Computed values

1. ZnMgO₂ (space group R-3m, rhombohedral), Ag_Mg, 1 out of 7: DFT (PBE) cell spin magnetic moment 1 μB, largest atomic spin magnetic moment 0.334 μB
2. C11b molybdenum digermanide, (001) face, d_slab = 4.1 Å: DFT (PBE) work function Φ 4.57 eV
3. rock-salt barium selenide, (001) face, d_slab = 16.4 Å: SevenNet-l3i5 (machine-learned potential) surface energy σ 0.26 J m-2
4. La2YLuO6 (space group P3m1), (11-20) surface, 7.5 Å film: SevenNet-0 (machine-learned potential) surface energy σ 0.91 J m-2